Calculated properties

amorphous indium gallium zinc oxide with an atomic ratio of In:Ga:Zn = 2:1:3, O atom (bonded to 2 In and 2 Zn; 2.98 Å from the defect) at interstitial H (charge -1; as H on metal; nearest metals Zn at 1.7 Å, Zn at 1.7 Å, Zn at 2.5 Å, Zn at 2.7 Å and In at 3.0 Å) | HSE06 on r²SCAN geometries (remark: such values missed their lab check; a learned potential made the glass; usually not the lowest form at this charge; includes a lasting rearrangement of the glass) | oxygen-17 quadrupolar coupling C_Q 2.50 MHz
a-In-Ga-O (cation ratio In:Ga = 1:5), Ga atom (bonded to 5 O at 1.85 to 2.03 Å), defect-free, quenched sample 6 | HSE06 on r²SCAN geometries (remark: such values missed their lab check; a learned potential made the glass) | quadrupole interaction constant C_Q of the ⁷¹Ga nucleus 11.7 MHz
gas-phase protolysis Mo(N(CH3)2)4 + (CH3)3CNH2 → Mo((CH3)3CNH)(N(CH3)2)3 + HN(CH3)2 | transition-state theory with Eckart tunneling on r²SCAN-D4//ωB97X-D3(BJ) (remark: the same calculation in ωB97M-V missed its lab check on rates; part of the path wasn't followed, so the barrier may be higher) | common logarithm of the high-pressure limiting rate coefficient in cm³ molecule⁻¹ s⁻¹ at 100 °C -26.8 | common logarithm of the high-pressure limiting rate coefficient in cm³ molecule⁻¹ s⁻¹ at 200 °C -24.5 | common logarithm of the high-pressure limiting rate coefficient in cm³ molecule⁻¹ s⁻¹ at 300 °C -22.9 | common logarithm of the high-pressure limiting rate coefficient in cm³ molecule⁻¹ s⁻¹ at 400 °C -21.8
Al(Me-amd)Cl adsorbed on Al-terminated Ni2Al3(10-11), Me-amd: N,N'-dimethylacetamidinate | rev-vdW-DF2 | work-function difference between the surface with and without the adsorbate, one adsorbate per 1.21 nm² 0.20 eV | highest harmonic vibrational frequency of the adsorbate 3006 cm^-1
4H-SiC, Cl substitutional on C complexed with a N substitutional on C, 4H polytype, charge -1, spin 1/2, on the hexagonal site of C and the hexagonal site of C, about C1 symmetry, nucleus: C with 4 Si at 1.84 to 1.90 Å, 1.84 Å from the atom with the most spin | HSE06 | smallest-magnitude principal value of the ¹³C hyperfine tensor 26.8 MHz | intermediate-magnitude principal value of the ¹³C hyperfine tensor 27.1 MHz | largest-magnitude principal value of the ¹³C hyperfine tensor 32.7 MHz | core polarisation term of the ¹³C isotropic HFCC -0.21 MHz
an isolated pair of neutral Os and Ir atoms, lowest electronic state found, spin-unrestricted | scalar-relativistic MP2 (remark: less sure, as one determinant describes the pair poorly; unlike r2SCAN's) | net unpaired electron count at an internuclear distance of 2 Å 1
the reaction Ta(CH3)3Cl2* → Ta(CH3)3Cl* + Cl* on Al-terminated Al3Ta(110) precovered with 17.2 Al per nm², 1.4 nm² cell | harmonic transition-state theory on RPBE//rev-vdW-DF2 (remark: may be too fast, as any rise to the separated fragments isn't counted; the reactant is unbound in this method, so this means little) | log10 of the forward rate constant in s⁻¹ at 200 °C 5.3 | log10 of the forward rate constant in s⁻¹ at 300 °C 6.6 | log10 of the forward rate constant in s⁻¹ at 400 °C 7.4
Y/Ta co-doped tetragonal Hf0.5Zr0.5O2 (P42/nmc) with 6.25% Y and 6.25% Ta on the cation sites, clamped to the polar phase's (001) plane at -2% biaxial strain, in its own lowest orientation, one quasi-random Hf14Zr14Y2Ta2O64 cell | r²SCAN+rVV10 (remark: not checked against measurements) | theoretical bandgap (counting any defect levels) 4.3 eV
α-cristobalite SiO2(101) with 4.9 single silanols per nm², band of the antisymmetric Hf-O stretch of O bonded to C and Hf (one mode per cell) at the reacting site after the step O-Hf(OMe)3* → O-HfH(OMe)2* + H2C=O (earlier: Hf(OMe)4 monomer binds at O-H and loses OMe as MeOH), 1.6 nm² cell | r²SCAN+rVV10 (remark: not checked against measurements; the product may have lower forms; less sure, as it couples to atoms that were held) | infrared band strength per cell for out-of-plane polarisation 1.0 km/mol
gas-phase ligand exchange Al(CH3)2Cl + Si(CH3)3(N(CH3)2) → Al(N(CH3)2)(CH3)Cl + Si(CH3)4 | transition-state theory with Eckart tunneling on PW6B95-D3(BJ)//ωB97X-D3(BJ) (remark: not checked against measurements) | common logarithm of the high-pressure limiting rate coefficient in cm³ molecule⁻¹ s⁻¹ at 100 °C -25.4 | common logarithm of the high-pressure limiting rate coefficient in cm³ molecule⁻¹ s⁻¹ at 200 °C -23.8 | common logarithm of the high-pressure limiting rate coefficient in cm³ molecule⁻¹ s⁻¹ at 300 °C -22.7 | common logarithm of the high-pressure limiting rate coefficient in cm³ molecule⁻¹ s⁻¹ at 400 °C -21.9
W at an Mo site in a-Mo2C, mean over sites | RPBE on r²SCAN geometries (remark: not checked against measurements; a learned potential made the glass) | E_f of the substitutional defect relative to bulk W and bulk Mo 0.17 eV
gas-phase dissociative ionization e⁻ + LaCl3(NHMe2) → LaCl3 + HNMe2⁺ + 2 e⁻ | CCSD(T)//ωB97X-D3(BJ) (remark: not checked against measurements) | thermochemical threshold Eth(0 K) 9.77 eV